Computed values

r2SCAN+rVV10 predicts that an Al atom (in CH3Al; bonded to C, and to Ni and 2 Si of the surface) of reacted AlHMe2 (split into CH4Al (on Ni and Si) and CH3 (on Si)) on pristine NiSi(010) in the Pnma setting with b as the smallest lattice parameter (coverage 0.89 per nm²) (remark: the thin slab distorts; the surface is metastable, as it has a lower form; other products may be lower) has a r(Al-C) of 1.96 angstrom, a bond length between adsorbate Al and surface Ni of 2.54 angstrom, a minimum Al–Si bond distance to the substrate of 2.54 angstrom, a maximum Al–Si bond distance to the substrate of 2.60 angstrom and a height above the topmost non-hydrogen atom of the adsorbate-free surface of 1.5 angstrom.

r2SCAN+rVV10 predicts that an Al atom (bonded to C and 2 Cl, and to Si of the surface) of intact adsorbed AlMeCl2 on bare Si(100), with buckled dimers (p(2×2)) (coverage 0.85 per nm²) (remark: at best metastable, as a reacted form is lower) has a r(Al-C) of 1.93 angstrom, a shortest Al–Cl bond length of 2.33 angstrom, a largest bonded Al–Cl distance of 2.37 angstrom, a bond length between adsorbate Al and surface Si of 2.43 angstrom and a height above the topmost non-hydrogen atom of the adsorbate-free surface of 1.9 angstrom.

r2SCAN+rVV10 gives an Al atom (in CH3AlCl; bonded to C and Cl, and to 2 N and Al of the surface) of reacted AlMe2Cl (split into CH3AlCl (on Al and N) and CH3 (on Al)) on AlN(10-10) (clean surface) (coverage 1.08 per nm²) (remark: other products may be lower) a r(Al-C) of 1.94 angstrom, a r(Al-Cl) of 2.34 angstrom, a minimum Al–N bond distance to the substrate of 1.93 angstrom, a maximum Al–N bond distance to the substrate of 1.96 angstrom, an adsorbate–surface Al–Al bond length of 2.50 angstrom and a height above the topmost non-hydrogen atom of the adsorbate-free surface of 1.4 angstrom.